- SrPtWO6 (P312), on the lattice of BaPtWO6: PBEsol lowest optical phonon at the zone centre (negative if imaginary) 83.19 cm⁻¹, mean electronic relative permittivity 5.053, long-wavelength refractive index (mean over directions) 2.248, birefringence (extraordinary less ordinary index) -0.627
- Cs3AuI2 (No. 139): PET-MAD-S 1.6 (machine-learned potential) formation energy -1.36 eV per atom